Simulation summary

Within r2SCAN+rVV10, K5Bi4SbSe2S8 [R-3m, no. 166] is found to have a density of 4.79 g/cm³ and a cohesive energy of 3.30 eV/atom.

TlIn5GaO9F3 [P1, no. 1] was studied in r2SCAN+rVV10, where its density equals 7.46 g/cm³, its energy above competing phases equals 22 meV/atom and its cohesive energy equals 4.46 eV/atom.

the lutetium scandium carbide LuScC [C2/m, no. 12] was studied in r2SCAN (remark: the magnetic order is undecided), where its net magnetic moment equals 0.1 μB/atom.

Within r2SCAN, Al2(AsO4)(PO4) [P3221] is found to have a net magnetic moment of 0.0 μB/atom.

NaGaGeSe4 [I-4, no. 82] was studied in r2SCAN+rVV10, where its formation energy equals -0.7 eV/atom.

TiPt6In2 intermetallic [P-3m1, no. 164] was studied in r2SCAN, where its shear modulus equals 76 GPa and its Young's modulus equals 200 GPa.

Within r2SCAN+D4, Sb2Te2S [R-3m, no. 166] is found to have a calculated band gap of 0.3 eV.

ScZr2CN2 [P-3m1, no. 164] was studied in r2SCAN, where its calculated band gap equals 0.0 eV.